{"compound": "BiSbSeTe2", "system": "2D sheet", "method": "HSE06", "remark": "doubtful", "ionisation energy [eV]": 6.0}
{"compound": "gamma-lithium metaborate", "system": "(110) face, 4.5 Å film", "method": "HSE06@PBE", "ionisation energy [eV]": 7.6}
{"compound": "ZrTiO4", "system": "(100) film, about 8 Å thick", "method": "PBE", "ionisation energy [eV]": 6.8}
{"compound": "WTe2 (tungsten ditelluride)", "system": "substitutional molybdenum on the tungsten site in a sheet, 1 in 12", "method": "HSE06", "ionisation energy [eV]": 5.0}